{"formula": "BeMnO3", "sg": "R-3", "xc": "r2SCAN+U", "ΔH_f [eV per atom]": -2.15}
{"formula": "Mg5B4", "sg": "Immm", "xc": "r²SCAN", "ΔH_f [eV per atom]": 0.02}
{"formula": "BaSr3Pt5", "sg": "Cmc21", "xc": "r²SCAN", "ΔH_f [eV per atom]": -0.89}
{"formula": "TiAs", "sg": "Fm-3m", "xc": "r2SCAN+rVV10", "ΔH_f [eV per atom]": -0.98, "expt.": "TiAs (P63/mmc): formation enthalpy = -35.8 kcal/mol (298 K)"}
{"formula": "Li3Co4Ni3Ga8", "sg": "Cmmm", "xc": "r²SCAN", "ΔH_f [eV per atom]": -0.27}
{"formula": "Gd2NF3", "sg": "Ibam", "xc": "r²SCAN", "ΔH_f [eV per atom]": -3.47}
{"formula": "RbCdInBi2", "sg": "Cmme", "xc": "r²SCAN", "ΔH_f [eV per atom]": -0.30}
{"formula": "Na3BO3", "sg": "P21/c", "xc": "r²SCAN", "ΔH_f [eV per atom]": -2.14}
{"formula": "Ni3GeS5", "sg": "P3m1", "xc": "r2SCAN+rVV10", "ΔH_f [eV per atom]": -0.45}
{"formula": "Ga6Se", "sg": "P-1", "case": "no spin", "xc": "r²SCAN", "ΔH_f [eV per atom]": -0.10}
{"formula": "HfTa2N4H2", "sg": "R-3m", "xc": "PBEsol", "ΔH_f [eV per atom]": -1.15}
{"formula": "MnGa(AsO4)2", "sg": "C2/c", "xc": "HSE06", "ΔH_f [eV per atom]": -1.53}
{"formula": "Na2BaMgI6", "sg": "R3", "xc": "r²SCAN", "ΔH_f [eV per atom]": -1.53}
{"formula": "La12Cu5AlSi3Se9S19", "sg": "P1", "xc": "rev-vdW-DF2", "ΔH_f [eV per atom]": -1.63}
{"formula": "MoSe3", "sg": "P-62m", "xc": "r2SCAN+rVV10", "ΔH_f [eV per atom]": -0.30}
{"formula": "TiMn2Rh", "sg": "Cmcm", "xc": "r²SCAN", "ΔH_f [eV per atom]": -0.38}
{"formula": "FeInIrS5", "sg": "Cc", "xc": "r2SCAN+rVV10", "ΔH_f [eV per atom]": -0.46}
{"formula": "Ni2Al5", "sg": "C2/c", "xc": "r²SCAN", "ΔH_f [eV per atom]": -0.42}
{"formula": "CaPbSb2O8", "sg": "Imm2", "xc": "r²SCAN", "ΔH_f [eV per atom]": -1.67}
{"formula": "Fe2TiO5", "sg": "Cc", "xc": "HSE06", "ΔH_f [eV per atom]": -2.24, "expt.": "Fe2TiO5 (pseudobrookite, Cmcm): formation enthalpy = -1753.5 kJ/mol (298 K)"}
{"formula": "Au2Al", "sg": "Pnma", "xc": "r²SCAN", "ΔH_f [eV per atom]": -0.32, "expt.": "Au2Al (phase not stated): formation enthalpy = -25 kcal/mol (298 K)"}
{"formula": "SrNiHf2O6", "sg": "C2/m", "xc": "r2SCAN+U", "ΔH_f [eV per atom]": -3.22}
{"formula": "Ba2Ag5O6", "sg": "P4/mmm", "xc": "r²SCAN", "ΔH_f [eV per atom]": -1.06}
{"formula": "CoZn2In", "sg": "P21", "xc": "r²SCAN", "ΔH_f [eV per atom]": -0.03}